First-principles data

- PdRaP (P2₁3, No. 198): PBEsol formation energy -0.91 eV per atom
- ScTlSe₂ (P3̄m1, No. 164): r2SCAN+rVV10 density 6.51 g/cm³, energy above competing phases 26 meV/atom, cohesive energy 4.42 eV/atom
- beta-rubidium oxalate: HSE06 theoretical least direct gap 4.69 eV
- GaYSr₃O₆ (R3̄c, No. 167): r2SCAN magnetic moment 0.00 μB per atom
- Zr₂Hf (Cmcm, No. 63), (201) facet: r2SCAN surface energy 2.01 J/m²
- Cu₃Br₂Cl (Imm2, No. 44): r2SCAN+rVV10 magnetic moment 0.00 μB per atom
- SrSeCl (P2₁/c, No. 14): vdW-DF-cx theoretical band gap 0.68 eV
- polar HfO₂ with an O_3c vacancy next to Ti (Δμ(O) = −4 eV): VASP (HSE06 single points, Freysoldt) depth of the first electron 2.88 eV, optical depth of the first electron 3.84 eV, correlation energy U 0.706 eV, binding energy 0.463 eV